First-principles data

Task: estimate the r2SCAN+D3(BJ) result for GaSb3S2Se2Te2 (Cm).
Answer: calculated VBM–CBM gap 0.37 eV

Task: estimate the DFT-r2SCAN result for W2Ta (Cmmm).
Answer: calculated VBM–CBM gap 0.00 eV

Q: What does ωB97X give for BeAg2SiS4 (C2) (I-4 order)?
A: The calculated VBM–CBM gap is 8.57 eV.

Q: What does vdW-DF2 give for GaCo4Sc5 (P4/mmm)?
A: The calculated VBM–CBM gap is 0.00 eV.

Q: What does optB86b-vdW give for L12 Cu3Au (Pm-3m) ([001]–[110] shear strain: +2.4%)?
A: The calculated VBM–CBM gap is 0.00 eV.
Measurements on unstrained Cu3Au (Pm-3m) find a band gap of 0 eV (a metal, no gap).

Q: What does QSGW give for rutile magnesium fluoride (P42/mnm) ((110)-plane biaxial strain: +1%)?
A: The calculated VBM–CBM gap is 13.65 eV.
As measured, unstrained MgF2 (P42/mnm) has an optical gap of 11.8 eV (single crystal).

Task: estimate the r2SCAN+rVV10 result for RuMoSi (P-6m2).
Answer: calculated VBM–CBM gap 0.00 eV

Q: What does B1WC give for InCuMgTe3 (Cm)?
A: The calculated VBM–CBM gap is 1.38 eV.

Task: estimate the DFT-r2SCAN result for FeMn3Ni4 (I4/mmm) (remark: doubtful: it relaxed to a cell whose proportions differ from the given one's by over 8%).
Answer: calculated VBM–CBM gap 0.00 eV

Q: What does DFT-r2SCAN give for InGa4Sb5 (Cm)?
A: The calculated VBM–CBM gap is 0.22 eV.

Q: What does DFT (LDA) give for γ-molybdenum monocarbide (P-6m2) ([0001]–[11-20] shear strain: +5.4%)?
A: The calculated VBM–CBM gap is 0.00 eV.
In the lab, unstrained MoC (NaCl type, Fm-3m) shows a band gap of 0 eV (a metal, no gap).

Q: What does DFT-PBEsol give for Sn3Pd2 (P-3m1)?
A: The calculated VBM–CBM gap is 0.00 eV.

Task: estimate the HISS result for In2Co3B2 (Cmmm).
Answer: calculated VBM–CBM gap 0.00 eV

Task: estimate the r2SCAN0 result for vacancy-ordered double perovskite Rb2SeBr6 (at 8 GPa).
Answer: calculated VBM–CBM gap 2.65 eV

Task: estimate the rev-vdW-DF2 result for NbPt8 (I4/mmm).
Answer: calculated VBM–CBM gap 0.00 eV

Q: What does DFT-PBEsol give for FeIrCaP2 (I-4m2)?
A: The calculated VBM–CBM gap is 0.00 eV.